| formula | space group | functional | result |
|---|---|---|---|
| CuPt-ordered In0.5Ga0.5As | - | PBEsol | softest optical mode frequency at q = 0 (negative if unstable) 45.66 cm-1 |
| Bi2YO4Cl | P4/mmm, tetragonal | PBE | softest optical mode frequency at q = 0 (negative if unstable) 52.50 cm-1; ε∞ (isotropic average) 5.495; directionally averaged long-wavelength refractive index 2.344 |
| ordered Zn0.5Hg0.5Se0.5Te0.5 | P3m1, trigonal | PBEsol | softest optical mode frequency at q = 0 (negative if unstable) 28.72 cm-1 |
| HfAl4C4 | P-3m1, trigonal | SevenNet-l3i5 (machine-learned potential) | softest optical mode frequency at q = 0 (negative if unstable) 63.86 cm-1 |